PET-OMat-S (machine-learned potential) run on MnIrSi (Pnma) finished: volume = 14 Å³/atom